methylated amorphous SiO2 (a model of SiOCH), with 2.8 Si-CH3 and 1.4 OH per nm², reaction Ru(tmm)(CO)3 → Ru(tmm)(CO)2* + CO (Ru(tmm)(CO)3 = tricarbonyl(trimethylenemethane)ruthenium) at a full inhibitor layer of benzoic acid (bound by PhCOOH + OH* → C7H5O2* + H2O; 0.7 per nm²), 1.45 nm² cell | optB88-vdW//r²SCAN+rVV10 (remark: not checked against measurements; one patch of a glass that a learned potential made; the slab may have a lower form) | transition-state energy (relative to the separated reactants) 0.81 eV | activation barrier (from the adsorbed state) 1.61 eV | shift of the transition-state energy by the inhibitor (inhibited less uninhibited surface, each at its best site) -0.13 eV | reaction energy (from the separated reactants to the adsorbed products) 0.42 eV | reaction energy (from the separated reactants to the separated products) 0.88 eV
bare W(110), reaction Mo(CO)6 → Mo(CO)6* (between the inhibitors) at a full inhibitor layer of (dimethylamino)trimethylsilane (bound by SiMe3(NMe2) → SiC5H14N* + ½ H2; 2.0 per nm²), 1.48 nm² cell | rev-vdW-DF2//r²SCAN+rVV10 (remark: not checked against measurements; the inhibitors move aside, over an unknown barrier; the top may be a constrained point on the way into the layer) | transition-state energy (relative to the separated reactants) -0.16 eV
amorphous HfO$_{2}$ with 6.7×10¹⁴ OH/cm², reaction O-[C3H7Cl2Si]* + HfCp(NMe2)3 → O-Hf(C5H5)(NMe2)2* + [C3H7Cl2Si]NMe2 (HfCp(NMe2)3 = (cyclopentadienyl)tris(dimethylamido)hafnium) at a full inhibitor layer of trichloro(propyl)silane (bound by Si(nPr)Cl3 + H* → SiC3H7Cl2* + HCl; 2.5 per nm²), A = 1.19 nm² per cell | ωB97M-V//r²SCAN+rVV10 (remark: not checked against measurements; from a constrained structure, not a true saddle; one patch of a glass that a learned potential made) | transition-state energy (relative to the separated reactants) 2.62 eV | activation barrier (from the adsorbed state) 3.55 eV
bare Cu(111) slab, reaction [C6H12S]H* + RuO4 → [C6H12S]ORuO2(OH)* at a full inhibitor layer of hexanethiol (bound by HexSH → C6H13S* + ½ H2; 6.1 per nm²), A = 1.48 nm² per cell | r²SCAN+rVV10 (remark: not checked against measurements; the top may be a constrained point on the way into the layer) | transition-state energy (relative to the separated reactants) 0.69 eV
amorphous Al$_{2}$O$_{3}$ with 7.2×10¹⁴ OH/cm², reaction O-H* + Mo(PhEt)2 → O-Mo(PhEt)(PhEt·H)* (Mo(PhEt)2 = bis(ethylbenzene)molybdenum) at a full inhibitor layer of acetic acid (bound by AcOH + OH* → C2H3O2* + H2O; 5.4 per nm²), less one molecule per cell,, A = 1.11 nm² per cell | rev-vdW-DF2//r²SCAN+rVV10 (remark: not checked against measurements; a surface atom is drawn up, over an unknown barrier; an unconfirmed saddle; one patch of a glass that a learned potential made; the reference layer relaxed to a lower form; the slab has a lower form) | transition-state energy (relative to the separated reactants) 2.17 eV | activation barrier (from the adsorbed state) 2.74 eV | shift of the transition-state energy by the inhibitor (inhibited less uninhibited surface, each at its best site) 1.70 eV
bare Ru(0001), reaction [C3H7O]* + Ru(EtCp)2 → EtCp* + [C3H7O]Ru(EtCp) (Ru(EtCp)2 = bis(ethylcyclopentadienyl)ruthenium) at a full inhibitor layer of isopropanol (bound by iPrOH → C3H7O* + ½ H2; 3.8 per nm²), 1.57 nm² cell | r²SCAN+rVV10 (remark: not checked against measurements; from a constrained structure, not a true saddle; the products lie above the transition state; the top may be a constrained point on the way into the layer) | transition-state energy (relative to the separated reactants) 1.49 eV
amorphous Al2SiO5, reaction Si-O + HF → Si-F + H-O of one molecule with one Si-O bond, at one 1.63 Å bond picked as typical, with the attacked Si bonded to 4 O, and the leaving O to 2 Si at an angle of 170° to the bond | r²SCAN+rVV10 (remark: barely checked against measurements; a learned potential made the glass; other bonds change too; probably about 0.2 eV too low, to judge by coupled cluster on molecules; the search is unsure in glasses with a metal; the highest of 2 saddles) | transition-state energy (relative to the free gas and the empty glass) 0.84 eV
amorphous Si$_{3}$N$_{4}$ with surface densities of 4.3 NH$_{2}$ and 4.3 NH per nm², reaction N-H* + PCl3 → N-PCl2* + HCl, A = 1.16 nm² per cell | r²SCAN+rVV10 (remark: this method missed its lab check on barriers; its edge-sharing tetrahedra may be unusually reactive; one patch of a glass that a learned potential made; the slab has a lower form) | transition-state energy (relative to the separated reactants) -0.42 eV
hydrogenated amorphous silicon carbide (SiC:H) with 42% H (modelled as Si40C44H60), reaction Si-Si + H2 → Si-H + H-Si of one molecule with one Si-Si bond, at one 2.29 Å bond picked for a low transition state, with the attacked Si bonded to 2 C and 2 Si, and the leaving Si to 1 H, 2 C and 1 Si at angles of 94°, 107° and 116° to the bond | PBE0-D3(BJ) on r²SCAN+rVV10 geometries (remark: barely checked against measurements; the glass is a bond-switching model; other bonds change too; probably about 0.2 eV too low, to judge by coupled cluster on molecules) | transition-state energy (relative to the free gas and the empty glass) 1.56 eV | activation barrier (from the molecule's lowest state beside the bond) 1.51 eV
hydroxylated m-ZrO$_{2}$($\bar{1}$11), bridging OH coverage 4.5 nm⁻², reaction O-[C3H9Si]* + MoO2Cl2 → O-MoO2Cl* + [C3H9Si]Cl at a full inhibitor layer of (dimethylamino)trimethylsilane (bound by SiMe3(NMe2) + H* → SiC3H9* + C2H7N; 3.0 per nm²), less one molecule per cell,, A = 1.33 nm² per cell | optB88-vdW//r²SCAN+rVV10 (remark: not checked against measurements) | transition-state energy (relative to the separated reactants) -0.48 eV | activation barrier (from the adsorbed state) 1.46 eV | reaction energy (from the separated reactants to the adsorbed products) -2.01 eV | reaction energy (from the separated reactants to the separated products) -0.98 eV
bare TiN(100), reaction [C4H9S]* + Mo(NMe2)4 → NMe2* + [C4H9S]Mo(NMe2)3 (Mo(NMe2)4 = tetrakis(dimethylamido)molybdenum) at a full inhibitor layer of butanethiol (bound by BuSH → C4H9S* + ½ H2; 5.6 per nm²), less one molecule per cell,, 1.78 nm² cell | rev-vdW-DF2//r²SCAN+rVV10 (remark: not checked against measurements; from a constrained structure, not a true saddle; its electronic state is in doubt; the reference layer relaxed to a lower form) | transition-state energy (relative to the separated reactants) 3.48 eV | activation barrier (from the adsorbed state) 4.14 eV
amorphous Ta$_{2}$O$_{5}$ with 4.7×10¹⁴ OH/cm², reaction [C4H9O3P]H* + Hf(NMe2)4 → [C4H9O3P]Hf(NMe2)3* + HNMe2 (Hf(NMe2)4 = tetrakis(dimethylamido)hafnium) at a full inhibitor layer of butylphosphonic acid (bound by BuPO3H2 + OH* → PC4H10O3* + H2O; 4.7 per nm²), less one molecule per cell,, A = 1.27 nm² per cell | r²SCAN+rVV10 (remark: not checked against measurements; one patch of a glass that a learned potential made; the reference layer relaxed to a lower form; the slab has a lower form) | transition-state energy (relative to the separated reactants) -0.90 eV | activation barrier (from the adsorbed state) 0.00 eV | reaction energy (from the separated reactants to the adsorbed products) -1.96 eV | reaction energy (from the separated reactants to the separated products) -1.37 eV
Si$_{22}$C$_{22}$O$_{33}$H$_{66}$ model of organosilicate glass (SiCOH) with a methyl-to-silicon ratio of 1, reaction Si-CH3 + H2O → Si-OH + CH4 of one molecule with one Si-CH3 bond, at one 1.83 Å Si–C linkage selected for a low-energy final state, target Si bonded to 3 O and 1 C, leaving C to 3 H and 1 Si, with Si–C–X angles of 108°, 111° and 113° | rev-vdW-DF2 on r²SCAN+rVV10 geometries (remark: barely checked against measurements; the glass is a bond-switching model; probably about 0.2 eV too low, to judge by coupled cluster on molecules) | transition-state energy (relative to the free gas and the empty glass) 1.91 eV | activation barrier (from the molecule's lowest state beside the bond) 1.89 eV
disordered RuO2 layer on Ru(0001), with 3.8 OH per nm² (a model of ruthenium's native oxide), reaction O-H* + Ru(tmm)(CO)3 → O-Ru(CO)3(tmm·H)* (Ru(tmm)(CO)3 = tricarbonyl(trimethylenemethane)ruthenium) at a full inhibitor layer of (dimethylamino)trimethylsilane (bound by SiMe3(NMe2) + H* → SiC3H9* + C2H7N; 2.5 per nm²), less one molecule per cell,, 1.57 nm² cell | rev-vdW-DF2//r²SCAN+rVV10 (remark: not checked against measurements; its electronic state is in doubt; one patch of a glass that a learned potential made; other bonds change too) | transition-state energy (relative to the separated reactants) 0.90 eV | activation barrier (from the adsorbed state) 1.09 eV | shift of the transition-state energy by the inhibitor (inhibited less uninhibited surface, each at its best site) 0.80 eV | reaction energy (from the separated reactants to the adsorbed products) 0.18 eV
non-crystalline SiCN hydrogenated to 39 at.% H (cell formula Si$_{36}$N$_{22}$C$_{28}$H$_{54}$), reaction Si-H + CH3OH → Si-OCH3 + H2 of one molecule with one Si-H bond, minimum encountered when sampling such bonds | PBE0-D3(BJ) on r²SCAN+rVV10 geometries (remark: barely checked against measurements; the glass is a bond-switching model; probably about 0.2 eV too low, to judge by coupled cluster on molecules) | transition-state energy (relative to the free gas and the empty glass) 0.97 eV
bare Mo(110) slab, reaction [C2H5O]* + Mo(PhEt)2 → [C2H5O]Mo(PhEt)* + PhEt (Mo(PhEt)2 = bis(ethylbenzene)molybdenum) at a full inhibitor layer of ethanol (bound by EtOH → C2H5O* + ½ H2; 5.9 per nm²), A = 1.54 nm² per cell | rev-vdW-DF2//r²SCAN+rVV10 (remark: not checked against measurements; from a constrained structure, not a true saddle) | transition-state energy (relative to the separated reactants) 3.81 eV | activation barrier (from the adsorbed state) 4.24 eV
fluorosilicate glass (SiOF) with 7 atomic percent fluorine (model composition Si$_{36}$F$_{8}$O$_{68}$), reaction Si-O + H2O → Si-OH + H-O of one molecule with one Si-O bond, one reaction site chosen for its low-lying saddle point, scissile bond 1.62 Å, target Si with a first shell of 1 F and 3 O, leaving O shared by 2 Si at an angle of 135° | r²SCAN on r²SCAN+rVV10 geometries (remark: barely checked against measurements; the glass is a bond-switching model; probably about 0.2 eV too low, to judge by coupled cluster on molecules) | transition-state energy (relative to the free gas and the empty glass) 0.79 eV | activation barrier (from the molecule's lowest state beside the bond) 1.03 eV